Calculated properties

Q: What does PBE0-D3(BJ) give for the gas-phase reaction InMe2(OMe) → InMe(OMe) + Me?
A: The R(In-C_LG) in the reactant, LG = leaving group is 2.144 angstrom, the summed Wiberg-Mayer bond order to the departing ligand is 0.85, the relaxed force constant of the dissociating bond is 193 N/m, the q_Bader(LG), reactant (LG = leaving group) is -0.36 e and the De to unrelaxed fragments is 299 kJ/mol.

Task: estimate the r2SCAN+rVV10//rev-vdW-DF2 result for adsorbed Rh atoms on the Si-terminated RhSi(011) facet, MnP prototype, axis order b < a < c (1.58 nm² cell) (remark: not checked against measurements; the surface itself rearranges).
Answer: mean formation energy per adsorbate at 12.6 per nm², against Rh(s) 0.34 eV, mean formation energy per adsorbate at 17.7 per nm², against Rh(s) 0.33 eV and mean formation energy per adsorbate at 20.2 per nm², against Rh(s) 0.34 eV

Q: What does transition-state theory on r2SCAN+rVV10 give for the reaction [C5H6O2]H* + RuCp2 → [C5H6O2]Ru(C5H5)* + CpH (RuCp2 = bis(cyclopentadienyl)ruthenium) at a full inhibitor layer of acetylacetone (enol) (bound by Hacac → C5H7O2* + ½ H2; 2.5 per nm²) on clean Ru(0001) surface (1.57 nm² cell, gas at 10 Pa) (remark: not checked against measurements; with estimated vibrations)?
A: The log10 of the forward prefactor in s⁻¹ at 250 °C, with the adsorbed state as the initial state is 12.1 and the common logarithm of the forward reaction rate coefficient (per second, from the adsorbed state) at 250 °C is -11.4.

Q: What does r²SCAN give for an O atom (bonded to 2 In and 2 Zn; 3.72 Å from the defect) at interstitial H (charge -1; as H on metal; nearest metals Ga at 1.7 Å, Zn at 1.8 Å, Ga at 2.5 Å, In at 2.9 Å and In at 3.2 Å) in a-InGaZnO4 (cooling rate 3 K/ps) (remark: not checked against measurements; a learned potential made the glass; usually not the lowest form at this charge; without the cell's charged background, about 0.2 eV higher per unit of positive charge; with the core hole its sign may differ)?
A: The initial-state ΔBE(O 1s) vs. the O mean in the defect-free film is -0.67 eV and the O 1s binding energy shift without final-state effects, relative to the same atom in the absence of the defect is -0.08 eV.

Q: What does RPBE give for Zr at the bcc Mo Σ11 (332)[1-10] symmetric tilt boundary (one solute atom per 0.93 nm²) (remark: the same calculation in r2SCAN missed its lab check)?
A: The ΔE_seg for the most stable segregation site, bulk Mo substitutional reference (negative = attractive) is -0.72 eV.

Q: What does LAK ΔSCF on r2SCAN geometries give for an In atom (neighbours O at 2.07, 2.09, 2.10 and 2.23 Å; H at 1.95 Å; nearest metal In at 3.11 Å; 1.95 Å from the defect) at interstitial H (charge -1; as H on metal; nearest metals In at 2.0 Å, In at 2.0 Å, Zn at 2.8 Å, In at 2.9 Å and In at 3.8 Å) in amorphous In-Zn oxide (In:Zn = 1:1) (remark: not checked against measurements; a learned potential made the glass; usually not the lowest form at this charge; without the cell's charged background, about 0.2 eV higher per unit of positive charge)?
A: The XPS chemical shift ΔEb of the In 3d level relative to its mean in the defect-free film is -0.08 eV.

Task: estimate the optB88-vdW//rev-vdW-DF2 result for Mo(CO)5 adspecies on the Si termination of tetragonal MoSi2(112) (remark: the same calculation in rev-vdW-DF2 missed its lab check).
Answer: reaction energy to form it from solid molybdenum and gaseous CH4, H2O and H2 7.75 eV

Q: What does r²SCAN give for Ir on Cu's site in Cu [Fm-3m] (remark: the same calculation in PBEsol missed its lab check)?
A: The diagonal component of the isotropic elastic dipole tensor, P11 = P22 = P33 (positive for lattice expansion) is 3.9 eV.

Task: estimate the r²SCAN result for the 36 Zn atoms in amorphous 1:1:2 indium-gallium-zinc oxide (defect-free, quenched sample 3) (remark: such values missed their lab check; a learned potential made the glass).
Answer: ⁶⁷Zn C_Q magnitude averaged over all sites 20.1 MHz, mean absolute ⁶⁷Zn C_Q of the 28 ZnO4 sites 20.5 MHz and mean absolute ⁶⁷Zn C_Q of the 7 ZnO5 sites 20.1 MHz

Task: estimate the ωB97M-V//ωB97X-D3(BJ) result for gaseous CoCl (name: cobalt monochloride) (remark: not a one-electron transition, so may not be a spectrum's first strong band).
Answer: E(cation//cation) − E(cation//neutral) -0.03 eV

Q: What does transition-state theory on r2SCAN+rVV10 give for the reaction [CHO2]* + Ru(EtCp)2 → EtCp* + [CHO2]Ru(EtCp) (Ru(EtCp)2 = bis(ethylcyclopentadienyl)ruthenium) at a full inhibitor layer of HCOOH (bound by HCOOH + OH* → CHO2* + H2O; 1.4 per nm²) on methylated amorphous SiO2 as a model for SiOCH, with 2.8 Si–CH3 nm⁻² and 1.4 OH nm⁻² (1.45 nm² cell, gas at 10 Pa) (remark: not checked against measurements; from a constrained structure, not a true saddle; one patch of a glass that a learned potential made; the slab may have a lower form; with estimated vibrations)?
A: The log10 of the net rate per site in s⁻¹ at 150 °C, ignoring competing reactions is -34.0, the log10 of the net rate per site in s⁻¹ at 250 °C, ignoring competing reactions is -27.7 and the log10 of the net rate per site in s⁻¹ at 350 °C, ignoring competing reactions is -23.4.

Q: What does r²SCAN give for a periodically ordered alloy containing 1 Sn_Ge per 8 Ge lattice sites in Ge [Fd-3m] (neutral Ge7Sn cell of symmetry P-43m, in tension along [111], other stresses relaxed)?
A: The deformation energy ΔE at 1% strain in tension is 1.0 meV per atom, the deformation energy ΔE at 2.5% strain in tension is 6.2 meV per atom, the deformation energy ΔE at 5% strain in tension is 23.7 meV per atom, the deformation energy ΔE at 7.5% strain in tension is 50.8 meV per atom, the deformation energy ΔE at 10% strain in tension is 86.2 meV per atom and the deformation energy ΔE at 12.5% strain in tension is 127.9 meV per atom.

Q: What does r2SCAN+rVV10 give for the reaction O-H* + HfCl4 → O-HfCl3* + HCl (first ligand exchange) on hydroxylated monoclinic HfO2(001), with 7.6 bridging OH per nm² (1.06 nm² cell) (remark: the saddle covers only a later part of the step)?
A: The transition-state interatomic distance of the H–Cl bond made in the reaction is 1.45 angstrom, the transition-state interatomic distance of the Hf–O bond made in the reaction is 2.04 angstrom, the TS bond length of the O–H bond that is cleaved is 1.41 angstrom, the TS bond length of the Hf–Cl bond that is cleaved is 3.37 angstrom and the lower bound on the imaginary frequency of the transition state is 553 cm^-1.

Q: What does LAK on r2SCAN geometries give for an O atom (bonded to 1 In, 2 Ga and 1 Zn at 1.84 to 2.41 Å) in amorphous In-Ga-Zn oxide (In:Ga:Zn = 1:3:2) (defect-free, quenched sample 2) (remark: such values missed their lab check; a learned potential made the glass)?
A: The ¹⁷O quadrupole coupling constant (C_Q) is 3.80 MHz.

Task: estimate the r²SCAN result for a regular Al-O bond near the interface of Al2O3 on Al0.25Ga0.75N(0001) (1.6 Å into the amorphous Al2O3 from interface 1, the Ga face, (0001), of Al0.25Ga0.75N against Al2O3, total charge 0, reaction: among the atoms of Al-O + H2O, a step that breaks Ga-O, O-Al, O-Al, Al-O and O-H and forms Ga-O, Al-O, O-H, O-Al, Al-O, Al-O and Al-O) (remark: one path at one site in one model; not checked against measurements).
Answer: relative energy of the initial state (zero: separated neutral site and H2O gas molecule) 1.33 eV and energy change from the isolated neutral site and gaseous H2O to the final state 0.69 eV

Task: estimate the scalar-relativistic ωB97M-V result for a neutral Kr atom interacting with a neutral Nb atom in vacuum (lowest electronic state found, relative to the separate atoms) (remark: not checked against measurements).
Answer: pair interaction energy at an interatomic distance of 0.7 Å 722.6 eV, pair interaction energy at an interatomic distance of 0.8 Å 455.8 eV, pair interaction energy at an interatomic distance of 0.9 Å 296.8 eV, pair interaction energy at an interatomic distance of 1 Å 196.2 eV, pair interaction energy at an interatomic distance of 1.1 Å 131.4 eV and pair interaction energy at an interatomic distance of 1.2 Å 88.72 eV

Task: estimate the r2SCAN on r2SCAN+rVV10 geometries result for substitutional Zr on the Ga site at the 180° domain wall lying in the (10-10) plane of wurtzite GaN (the zigzag inversion boundary IDB*, charge +1, one defect per 99 Å² of wall, wall moving held flat) (remark: not checked against measurements; uncorrected for its images' field, which can attract the wall).
Answer: easier-direction activation barrier for a domain-wall step across the defect 2.979 eV, Ea for the wall step through the defect, harder direction 2.983 eV, maximum cumulative energy rise as the domain wall passes the defect, easier direction 3.490 eV and overall energy barrier for the domain wall to pass the defect, harder direction 3.532 eV

Q: What does PBEsol ΔSCF on HSE06 geometries give for a Zn atom (bonded to 4 O at 1.96 to 2.02 Å; 2.2 Å from the defect's centre; 1.5 Å into the amorphous In3GaZn2O8 from the interface) at an O vacancy (charge +2; 1.6 Å into the amorphous In3GaZn2O8 from the interface) in a stack of a-HfO2/a-In3GaZn2O8 stack (remark: atoms' shifts narrowly missed their lab check; one small model of the interface; includes a wider rearrangement of the stack)?
A: The Zn 2p binding energy shift relative to the average inside the defect-free amorphous In3GaZn2O8 is 0.70 eV, the initial-state contribution to the Zn 2p core-level shift relative to the mean line position inside defect-free amorphous In3GaZn2O8 is 0.81 eV and the core-hole relaxation contribution to the Zn 2p chemical shift vs. the defect-free a-In3GaZn2O8 interior average is -0.11 eV.

Task: estimate the r2SCAN+rVV10 result for wurtzite Al0.67Sc0.33N with Y on 4.17% of the cation sites (stress-free, one quasi-random Al30Sc16Y2N48 cell) (remark: not checked against measurements).
Answer: a 3.296 angstrom and lattice parameter c 5.001 angstrom

Q: What does PBE0-D3(BJ)/SMD//B3LYP-D4 with 12 explicit outer waters give for the aqueous equilibrium [Ta(O2)(OH)4(H2O)]⁻ + H2O2 ⇌ [Ta(O2)2(OH)2(H2O)]⁻ + 2 H2O (ligand, in any protonation state: peroxide) (remark: not checked against measurements, and ωB97M-V/SMD's mean absolute error on binding constants is 1.8 log units)?
A: The log K at 25 °C is 6.6.

Q: What does rev-vdW-DF2 give for the formation of Al(CH3CH(CH2)CH3)3I* and TiI3* from Al(CH3CH(CH2)CH3)3* and TiI4* on the Al termination of Al3Ti(110) (remark: this method missed its lab check)?
A: The activation barrier with respect to the separately adsorbed reactants is 0.26 eV.

Task: estimate the r²SCAN result for O-deficient t-ZrO2 (P42/nmc) with 1.56% of O sites vacant and uncompensated (stress-free, Zr32O63 cell) (remark: the same calculation in r2SCAN+rVV10 missed its lab check).
Answer: mean strain-clamped static permittivity, electronic plus ionic 55.8, lowest principal clamped static permittivity ε^S 18.2, intermediate principal static κ at fixed strain 73.3 and highest principal component of the static clamped-strain permittivity 75.8

Task: estimate the LAK on r2SCAN geometries result for a Ga atom (bonded to 4 O; 2.78 Å from the defect) at interstitial H (charge -1; as H on metal; nearest metals In at 1.8 Å, In at 2.0 Å, Ga at 2.8 Å, In at 3.1 Å and Zn at 3.2 Å) in amorphous 2:2:1 indium-gallium-zinc oxide (remark: such values missed their lab check; a learned potential made the glass; usually not the lowest form at this charge; the sign means little, as η is near 1).
Answer: ⁷¹Ga QCC (C_Q) 8.5 MHz

Task: estimate the r2SCAN + Boltzmann transport with a constant relaxation time result for LaPdP [P6_3/mmc] (r2SCAN structure) (remark: this method missed its lab check on Hall coefficients for a constant mean free path; the mean Hall coefficient's sign depends on the scattering that is assumed; so anisotropic that a polycrystal's value can lie far from the mean).
Answer: ordinary low-field Hall coefficient RH for B ∥ a at 295 K (negative for electrons) 32.0 ×10⁻¹⁰ m³/C, weak-field ordinary Hall constant at 295 K for a c-axis field (positive if hole-like) 42.2 ×10⁻¹⁰ m³/C and directionally averaged low-field Hall coefficient R0 at T = 295 K 35.4 ×10⁻¹⁰ m³/C

Q: What does PBEsol on rescaled r2SCAN geometries give for a freestanding 1.7 nm (001) film of TiSi2 [Fddd] (with a the shortest axis and c the longest, 8 atomic layers, with 5.1 H atoms/nm² adsorbed in an ordered layer on the top face, 300 K, current along [1-10]) (remark: not checked against measurements)?
A: The width-normalised ballistic conductance for a chemical potential shift of -0.2 eV is 9.68 G₀/nm, the width-normalised ballistic conductance for a chemical potential shift of -0.1 eV is 9.14 G₀/nm, the width-normalised ballistic conductance for a chemical potential shift of +0.1 eV is 10.2 G₀/nm and the width-normalised ballistic conductance for a chemical potential shift of +0.2 eV is 11.1 G₀/nm.

Task: estimate the PBEsol result for the Al vacancy on Ca-terminated C15 Al2Ca(111) (top atoms shifted to the lowest form found in the cut's own cell) (remark: the same calculation in r2SCAN missed its lab check on pure metals' adatoms; this form of the face wouldn't be stable in equilibrium).
Answer: barrier height for migration 2.37 eV and E_f + Em, stoichiometric, 300 °C 3.58 eV

Q: What does LAK give for CoSn-type RhPb (r2SCAN structure)?
A: The ballistic-limit conductance per cross-sectional area, current crossing the (0001) plane is 0.838 ×10¹⁵ S/m², the ballistic-limit conductance per cross-sectional area, current crossing the (10-10) plane is 0.243 ×10¹⁵ S/m², the ballistic-limit conductance per cross-sectional area, current crossing the (11-20) plane is 0.247 ×10¹⁵ S/m² and the ballistic-limit conductance per cross-sectional area, current crossing the (10-11) plane is 0.638 ×10¹⁵ S/m².

Q: What does B3LYP-D4/C-PCM with no outer waters give for aqueous [AuCl3]²⁻ (trigonal planar, singlet)?
A: The zero-point energy (ZPE) is 4.3 kJ/mol, the harmonic wavenumber of the Au–ligand breathing mode (symmetric stretch) is 217 cm^-1 and the coordination number of gold is 3.

Task: estimate the LAK + Boltzmann transport with a constant mean free path result for Li4Ba3Sb4 [Immm] (r2SCAN structure, axes a < b < c) (remark: not checked against measurements; without dispersion, so weakly bound layers or chains may lie too far apart; its Fermi surface is small, so slight doping could change this greatly; it has a gap, or nearly one, in some functional, so may be no metal).
Answer: orbital contribution to the transverse MR ratio (3-axis avg., B·λ = 100 T·nm) 5.0 %, orbital contribution to the transverse MR ratio (3-axis avg., B·λ = 1000 T·nm) 250 %, longitudinal orbital MR ratio [ρ(B) − ρ(0)]/ρ(0) at Bℓ = 100 T nm, three-axis mean 0.21 % and longitudinal orbital MR ratio [ρ(B) − ρ(0)]/ρ(0) at Bℓ = 1000 T nm, three-axis mean 1.5 %

Q: What does RPBE//rev-vdW-DF2 give for the dissociation of adsorbed CH3F into adsorbed CH3 and F on Rh(111) (remark: only an estimate, as no saddle converged; the reactant is unbound in this method, so this means little)?
A: The activation energy from the adsorbed reactant is 1.35 eV.

Q: What does ωB97M-V/SMD//B3LYP-D4 give for the third intermediate in the aqueous cleavage of the Si-Si bond of Si(OH)3-SiH3 (a cluster model of silicon) by water (helped by ethylenediamine) (3 further explicit waters, etchant at 1 mol/L, associative path; at this point: with the bond broken and a new group on the center)?
A: The IAO-derived charge of the silicon center is 1.88 e and the IAO charge on the leaving Si is -0.28 e.

Q: What does scalar-relativistic Hartree-Fock give for a neutral Cl atom interacting with a neutral Pd atom in vacuum (lowest electronic state found, relative to the separate atoms) (remark: not checked against measurements)?
A: The pair interaction energy at an interatomic distance of 1.2 Å is 43.71 eV, the pair interaction energy at an interatomic distance of 1.3 Å is 28.22 eV, the pair interaction energy at an interatomic distance of 1.4 Å is 17.97 eV, the pair interaction energy at an interatomic distance of 1.5 Å is 11.09 eV, the pair interaction energy at an interatomic distance of 1.6 Å is 6.396 eV and the pair interaction energy at an interatomic distance of 1.8 Å is 0.934 eV.